TPSS gives molybdenum (-0.75% biaxial strain in the (111) plane) a DOS within ~0.2 eV of E_F of 0.603 states/eV per atom and an average electron speed at the Fermi level of 8.026 10⁵ m/s. r2SCAN+SOC predicts that TaMo2B2 [P4/mbm] has an atomic volume of 11.8 Å³/atom. HLE17 gives Cd3Se2Te2Zn [R3m] a harmonic mean of the directional hole effective masses of 0.380 mₑ. DFT-LDA gives half-Heusler GeNiTi [F-43m] (+1.6% uniaxial strain along [111]) an effective mass of electrons of 0.88 mₑ. HSE06 hybrid DFT gives InAl5NAs5 [Pmm2] a calculated band gap of 1.36 eV. AM05 predicts that MgMnSe2 [P-4m2] (+2% biaxial strain in the (001) plane, other dimensions held) has a harmonic mean of the directional hole effective masses of 0.423 mₑ and a maximum spin magnetic moment on a single atom of 4.492 μ_B. rVV10 predicts that carbon dioxide [Pbcn] (at 1 GPa) (remark: doubtful) has a harmonic mean of the directional hole effective masses of 2.629 mₑ. DFT-LDA predicts that Ru3Rh3Al2 [Pmmm] has an atomic volume of 13.3 Å³/atom.